brookite TiO2 with 1 Ca for Ti and 1 O vacancy in 16 formula units (lowest arrangement found, stress-free, space group P1) was studied in r2SCAN+rVV10 (remark: not checked against measurements; the brookite cell's phonons weren't tested), where its min. lattice const. equals 5.183 Å, its second-longest lattice constant equals 5.485 Å, its largest lattice constant equals 9.280 Å, its volume per f.u. equals 32.97 Å3 and its maximum ionic displacement relative to the ideal sites equals 0.68 Å.
Within r2SCAN+rVV10, the 16-formula-unit anatase TiO2 cell containing 1 La_Ti and 1 F_O (lowest arrangement found, stress-free, space group Pm) (remark: not checked against measurements) is found to have a min. lattice const. of 3.784 Å, a second-longest lattice constant of 3.786 Å, a largest lattice constant of 9.996 Å, a volume per f.u. of 35.80 Å3 and a maximum ionic displacement relative to the ideal sites of 0.76 Å.
Within r2SCAN+rVV10, magnesium-doped anatase TiO2 (8 f.u. cell, 1 Ti → Mg, 1 additional Mg inserted interstitially) (lowest arrangement found, stress-free, space group P1) (remark: not checked against measurements) is found to have a min. lattice const. of 3.816 Å, a second-longest lattice constant of 3.919 Å, a largest lattice constant of 9.309 Å, a volume per f.u. of 34.80 Å3 and a maximum ionic displacement relative to the ideal sites of 0.51 Å.
Within r2SCAN+rVV10, TiO2:La,F (α-PbO2 structure, 2 La_Ti and 2 F_O per cell of 8 f.u.) (lowest arrangement found, stress-free, space group P-1) (remark: not checked against measurements; the α-PbO2-type cell is partly reconstructed; the α-PbO2-type cell's phonons weren't tested) is found to have a min. lattice const. of 4.749 Å, a second-longest lattice constant of 5.173 Å, a largest lattice constant of 5.741 Å, a volume per f.u. of 35.14 Å3 and a maximum ionic displacement relative to the ideal sites of 0.69 Å.